Simulation summary

Within QSGW, Al2SeSCl2 (Pm, no. 6) (uniaxial [010] strain of -2.4%) is found to have a strong-absorption onset (α = 10 μm⁻¹) of 6.857 eV, a reflectivity R(λ = 589 nm) of 9.545 %, an index of refraction at 589 nm of 1.894, a k (589 nm) of 0.000, an index of refraction at 193 nm of 2.418 and a k (193 nm) of 0.015.
ZrCuSiP (P4/nmm, no. 129) was studied in DFT (r2SCAN), where its DOS within ~0.2 eV of EF equals 0.158 states/eV per atom.
Within TM, H-type La2Si2O7 (uniaxial [010] strain of -0.75%) is found to have a computed direct band gap of 5.011 eV.
Fe3PtNi4 (C2/m, no. 12) (biaxially strained by -1.5% in the (010) plane) was studied in PET-OMat-S (machine-learned potential), where its volume equals 11.7 A^3/atom.
Within DFT (LDA), C5FeSe5 (C2/c, no. 15) is found to have a computed energy band gap of 1.40 eV.
Within AM05, LiCa2AgCl6 (R3) is found to have a computed energy band gap of 3.68 eV.
Within rVV10, CSe2 (Cmce, no. 64) (P = 4 GPa) is found to have a computed energy band gap of 0.93 eV.
LaSm3N4 (Pm-3m, no. 221) (uniaxial [110] strain of -3.6%) was studied in DFT (r2SCAN) (remark: doubtful: the average over energy may be far from the value at the Fermi level itself, and can even change the other way), where its DOS within ~0.2 eV of EF equals 0.405 states/eV per atom.